RPBE//r²SCAN+rVV10 predicts that the etch step (*O)2SiF2 + H(g) → (*O)SiHF2 + *O• (H• breaking the Si-O back bond, from the Si side) on α-quartz SiO2(0001) with 9.7 F per nm² (1.44 nm² cell) (remark: not checked against measurements) has an energy of adsorption before reaction (negative = favourable) of 0.05 eV and an E_rxn (product minus isolated reactants) of 1.72 eV.

r²SCAN+rVV10 gives the etch step Br2(g) → Br (held as an anion, near the surface but with no covalent bond to it) + Br (on a further Ge and a further Ge), with the surface's Ge-Ge parted (the first reaction of Br2 near the Ge-Ge back bond of (*Ge)2GeBr2; once the site has reacted with 1 HBr) on (100) germanium with a 2×1 dimer reconstruction and every dimer atom singly H-terminated (A_cell = 1.28 nm²) (remark: not checked against measurements) an energy of adsorption before reaction (negative = favourable) of -0.47 eV and an E_rxn (product minus isolated reactants) of -0.76 eV.